Simulation summary

compound; symmetry; method; calculated onset above band gap [eV]; onset of direct absorption at 10 per μm [eV]; direct absorption at 589 nm [per μm]; efficiency of an ideal solar cell 0.5 μm thick by direct absorption [%]
Pd2Se3; Cmcm; r²SCAN+rVV10 shifted to the HSE06 gap; 0.46; 1.72; 24; 19.9
Mn₃Cr₂Sn(PO₄)₆; P1, triclinic; r²SCAN+U shifted to the HSE06 gap; 0.05; 1.77; 3.9; 26.1